We ran r2SCAN with semicore states on an O atom (bonded to 4 In at 2.11 to 2.52 Å) in a-InGaO (In:Ga = 2:1) (defect-free, melt-quenched sample 3) (remark: such values missed their lab check; a learned potential made the glass) and found that its quadrupole coupling C_Q of ¹⁷O is -3.60 MHz.